formula; symmetry; system; method; remark; smallest-magnitude principal value of the ²⁹Si hyperfine tensor [MHz]; ²⁹Si A-tensor principal component of second-largest magnitude [MHz]; ²⁹Si HF tensor principal value Aii (largest in magnitude) [MHz]
diamond cubic Si; Fd-3m; Ru_i, charge -1, spin 1/2, about D2d symmetry, nucleus: Si with 4 Si at 2.31 to 2.35 Å, 4.75 Å from the atom with the most spin, mean of 4 alike; HSE; the isotropic part lacks core polarization; 4.37; 4.58; 4.62